Cd₂MgSe₃ in Cm, No. 8, S_Se (site 2 of 6), 1/12 substitution
functional: PBEsol
remark: doubtful: it relaxed to a cell whose proportions differ from the given one's by over 8%
substitutional energy: -0.19 eV

Bi₂EuO₄Br in P4/mmm, No. 123, Ca_Eu, 1/4 substitution
functional: HSE06
remark: doubtful: it includes the strain energy of another functional's geometry
substitutional energy: 2.91 eV

AgTl3Te2 in P21/c, Cd substituting for Tl (12-fold site), 1 in 12
functional: PBEsol
substitutional energy: 0.70 eV

BeP₂ in C2/c, No. 15, Au_P (site 4 of 5), 1/32 substitution
functional: r2SCAN+D4+SOC
substitutional energy: 1.56 eV